DFT results

compound, symmetry, system, method, full width at half maximum of the emission band at 300 K for electron capture at charge +1 [eV]
3C-SiC, F-43m, Pb on C's site, HSE06, 0.43